## (10$\bar{1}$0) Hf$_6$PtP$_2$ surface in P$\bar{6}$2m, 19.0 Å thin film
WC results
density of states within about 0.2 eV of the Fermi level: 0.781 states/eV per atom

## Y5RuAg4, (101) film, about 10 Å thick (on the ordered crystal's own axes), with Au for the outermost Ag
rev-vdW-DF2 results
density of states within about 0.2 eV of the Fermi level: 0.901 states/eV per atom

## (001) AuAg surface in Imma, 12.1 Å thin film
MS-B86bl results
density of states within about 0.2 eV of the Fermi level: 0.315 states/eV per atom

## TiTaMoRh in F-43m, (110) surface, 11.1 Å film
optB88-vdW results
density of states within about 0.2 eV of the Fermi level: 0.666 states/eV per atom

## HfPd$_4$Zn$_5$ in P4/mmm
HSE12 results
density of states within about 0.2 eV of the Fermi level: 0.274 states/eV per atom

## TiCoGa$_2$ in Cmcm
DFT (PBEsol) results
density of states within about 0.2 eV of the Fermi level: 0.542 states/eV per atom

## (0001) TiRh$_3$ surface in P6$_3$/mmc, 10.8 Å thin film
rev-vdW-DF2 results
density of states within about 0.2 eV of the Fermi level: 0.944 states/eV per atom

## (100) Au$_3$Cu$_7$ surface in C2/m, 19.9 Å thin film
DFT (PBEsol) results
density of states within about 0.2 eV of the Fermi level: 0.270 states/eV per atom

## CaAu2Si2 in I4/mmm, (100) surface, 12.9 Å film
vdW-DF3-opt2 results
density of states within about 0.2 eV of the Fermi level: 0.397 states/eV per atom

## (110) Y$_5$Pd$_4$Ga surface in P4/mmm, 9.8 Å thin film
HSE06 hybrid DFT results
density of states within about 0.2 eV of the Fermi level: 0.473 states/eV per atom

## ZrIn$_2$, (001)-oriented film, around 14 angstroms thick, outermost indium swapped out for zinc
LDA (VWN) results
density of states within about 0.2 eV of the Fermi level: 0.558 states/eV per atom

## Pd$_3$Cu, (0001)-oriented film, around 9 angstroms thick, outermost copper swapped out for zinc
SOGGA results
remark: doubtful
density of states within about 0.2 eV of the Fermi level: 1.052 states/eV per atom

## ScZr$_2$Co, (100)-oriented film, thickness ≈ 9 Å, indices referred to the ordered cell, Fe substituted for the outermost Co
DFT (PBEsol) results
density of states within about 0.2 eV of the Fermi level: 1.388 states/eV per atom
spin polarisation near the Fermi level: -7.66 %
largest spin moment on one atom: 1.196 μB

## YMnGe, (001)-oriented film, thickness ≈ 14 Å, indices referred to the ordered cell, Ga substituted for the outermost Y
r2SCAN meta-GGA results
density of states within about 0.2 eV of the Fermi level: 0.631 states/eV per atom
spin polarisation near the Fermi level: 4.97 %
largest spin moment on one atom: 3.477 μB

## (100) SnTe$_5$ surface in P2/m, 11.0 Å thin film
optB86b-vdW results
density of states within about 0.2 eV of the Fermi level: 0.713 states/eV per atom

## (100) tetragonal Rh$_2$CoSb surface, 3.9 Å thin film
r2SCAN meta-GGA results
density of states within about 0.2 eV of the Fermi level: 0.861 states/eV per atom
spin polarisation near the Fermi level: -21.33 %
largest spin moment on one atom: 2.201 μB

## (110) Zr$_2$PdAl surface in P4/mmm, 4.2 Å thin film
r2SCAN meta-GGA results
density of states within about 0.2 eV of the Fermi level: 1.398 states/eV per atom

## ScHf$_2$NiCu$_2$Al$_3$ in Amm2
r2SCAN meta-GGA results
density of states within about 0.2 eV of the Fermi level: 0.552 states/eV per atom

## (010) TaCo surface in Cmcm, 12.4 Å thin film
HISS results
density of states within about 0.2 eV of the Fermi level: 0.473 states/eV per atom

## (0001) MnPt$_3$ surface in P6$_3$/mmc, 6.8 Å thin film
DFT (PBEsol) results
density of states within about 0.2 eV of the Fermi level: 1.187 states/eV per atom
spin polarisation near the Fermi level: -0.09 %
largest spin moment on one atom: 3.957 μB

## (100) BaAg$_2$GaGe surface in P4/nmm, 6.8 Å thin film
r2SCAN meta-GGA results
remark: doubtful
density of states within about 0.2 eV of the Fermi level: 0.583 states/eV per atom

## La$_2$ZnGa$_2$ in C2/m
r2SCAN meta-GGA results
density of states within about 0.2 eV of the Fermi level: 0.496 states/eV per atom

## (110) NbV$_4$W$_5$ surface in P4/mmm, 8.7 Å thin film
DFT-LDA results
density of states within about 0.2 eV of the Fermi level: 0.901 states/eV per atom

## Rh$_4$NiZn, (100)-oriented film, thickness ≈ 13 Å, indices referred to the ordered cell, Pt substituted for the outermost Ni
HSE06 hybrid DFT results
density of states within about 0.2 eV of the Fermi level: 0.747 states/eV per atom